Computed values

AlB3N4 in #44, at 3 GPa; r²SCAN+D3(BJ) (remark: doubtful); me* 0.83 m0
Al4As3Sb in R3m; LDA; me* 0.35 m0